Computed values

Mg3Ir2RuIn3 (space group P-62m) by r2SCAN+SOC => ΔH_f -0.13 eV atom⁻¹
Cu2HgZrSe2Te2 (space group Fmm2) by GGA-PBEsol => calculated electronic band gap 0.25 eV
CaYCu2Ga4 (space group Amm2) by AM05 => electronic density of states near the Fermi level (within about 0.2 eV) 0.306 states/eV per atom
CaLaIrCu (space group Amm2) by HSE06 hybrid DFT (remark: without LO-TO splitting) => maximum zone-center phonon frequency (no LO-TO splitting) 184 cm⁻¹